Calculated properties

Task: estimate the SevenNet-l3i5 (machine-learned potential) result for ordered K0.25Li0.75TaO3 [Im-3].
Answer: bulk modulus K 123 GPa

Task: estimate the PET-OMat-S (machine-learned potential) result for MoWCr10 [P-1].
Answer: bulk modulus K 219 GPa

Task: estimate the PBEsol result for Pt2PdBaO6 [Cmmm] (using the SrPdPt2O6 cell parameters) (remark: doubtful: two programs disagree under PBEsol).
Answer: bulk modulus K 231 GPa

Task: estimate the PET-MAD-S 1.6+D3(BJ) (machine-learned potential) result for Sc5C3N [P6_3mc].
Answer: bulk modulus K 119 GPa

Task: estimate the PBEsol result for ordered Ga0.2In0.6Al0.2N [Imm2].
Answer: bulk modulus K 156 GPa

Task: estimate the MACE-MPA-0 (machine-learned potential) result for PdBa4 [Pm-3m] (using the Ba4Ni cell parameters).
Answer: bulk modulus K 18 GPa

Task: estimate the PBEsol result for LiNbCl6 [R-3].
Answer: bulk modulus K 14 GPa

Q: What does MACE-MPA-0 (machine-learned potential) give for NiCoCe2N [P4/mmm]?
A: The bulk modulus K is 104 GPa.